First-principles data

## ordered HfGe0.5Si1.5 (space group C2)
PBE results
remark: doubtful: it includes the strain energy of another functional's geometry
formation energy per atom: -0.47 eV atom⁻¹

## TiCrS4 (space group P2/m), two-dimensional (2D) nanosheet, 1-layer-thick film
PET-OMat-S (machine-learned potential) results
remark: doubtful: it includes the strain energy of another functional's geometry
formation energy per atom: -0.92 eV atom⁻¹

## In4P3As (space group Amm2)
MACE-MPA-0 (machine-learned potential) results
formation energy per atom: -0.23 eV atom⁻¹

## ordered Sc0.6Al0.4N (space group Immm)
WC results
remark: doubtful: it includes the strain energy of another functional's geometry
formation energy per atom: -1.97 eV atom⁻¹

## ScInGeSiO7 (space group P1)
SevenNet-l3i5 (machine-learned potential) results
formation energy per atom: -2.39 eV atom⁻¹

## ordered PtAl0.25Ga1.75 (space group P-43m)
r2SCAN results
formation energy per atom: -0.68 eV atom⁻¹

## Ta3Te2S4, two-dimensional (2D) nanosheet
PBE results
remark: doubtful: it includes the strain energy of another functional's geometry
formation energy per atom: -0.79 eV atom⁻¹

## ScIn2AlGa2N6 (space group Cm)
PW91 results
remark: doubtful: it includes the strain energy of another functional's geometry
formation energy per atom: -0.76 eV atom⁻¹

## Pd2Ni5IrSi8 (space group Cm)
MACE-MPA-0 (machine-learned potential) results
formation energy per atom: -0.53 eV atom⁻¹

## CaZnCu4O6 (space group Pmm2)
optB88-vdW results
formation energy per atom: -1.31 eV atom⁻¹

## Na2Cd3Se4 (space group P-43m)
PET-OMAD-S (machine-learned potential) results
formation energy per atom: -0.67 eV atom⁻¹

## InGaS3 (space group R3c)
PBE results
formation energy per atom: -0.50 eV atom⁻¹

## ordered LuScAs0.5P1.5 (space group I4/mmm)
PET-MAD-S 1.6 (machine-learned potential) results
formation energy per atom: -1.74 eV atom⁻¹

## CoNiSi (space group Pnma)
PBEsol results
formation energy per atom: -0.56 eV atom⁻¹

## LaPd2Pt3 (space group Cmmm)
r2SCAN+SOC results
remark: doubtful: it includes the strain energy of another functional's geometry
formation energy per atom: -0.70 eV atom⁻¹

## ordered Mg0.125Cd0.375Zn0.5Se (space group P3m1)
PET-MAD-S 1.6 (machine-learned potential) results
formation energy per atom: -0.88 eV atom⁻¹

## zircon-type yttrium arsenate (space group I4_1/amd)
rSCAN results
remark: doubtful: it includes the strain energy of another functional's geometry
formation energy per atom: -2.60 eV atom⁻¹

## ordered GaTe0.25Se0.75 (space group P2/m)
PET-OMAD-S+D3(BJ) (machine-learned potential) results
formation energy per atom: -0.44 eV atom⁻¹

## C-type lutetium pyrosilicate
PBEsol results
formation energy per atom: -3.30 eV atom⁻¹

## Al4Sb3N (space group P-43m)
PBEsol results
formation energy per atom: -0.17 eV atom⁻¹

## TaNbO5 (space group Pmc21)
PBEsol results
remark: doubtful: it includes the strain energy of another functional's geometry
formation energy per atom: -2.75 eV atom⁻¹

## ordered Ge0.5Si0.5O2 (space group P2_1)
RPBE results
remark: doubtful: it includes the strain energy of another functional's geometry
formation energy per atom: -2.03 eV atom⁻¹

## K2ZnS2O6 (space group R-3m)
SevenNet-0 (machine-learned potential) results
formation energy per atom: -1.59 eV atom⁻¹

## CsH2AsO4 (space group P21/m)
r2SCAN results
formation energy per atom: -1.46 eV atom⁻¹